With r²SCAN, we obtain for Ca<sub>4</sub>NiPtY<sub>2</sub> (space group Amm2, no. 38) a highest magnetic moment on any atom of 0.10 μ_B, a magnetic polarization J of 0.07 T and an unsigned degree of spin polarisation at E<sub>F</sub> of 31 %.